DFT results

an undercoordinated Si atom with three C neighbours near the interface of 4H-SiC/SiO2 on the polar faces of the 4H-SiC (0.8 Å into the 4H-SiC from interface 1, the Si face, (0001), of 4H-SiC against SiO2, total charge +1, reaction: Si-F → bare Si + F in a nearby bond) was studied in r2SCAN + transition-state theory with a kT/h prefactor (remark: one path at one site in one model; the bonds that change differ from those named; not checked against measurements), where its log10 of the reverse rate per second (at 125 °C) equals -11.6 and its log10 of the reverse rate per second (at 400 °C) equals -1.4.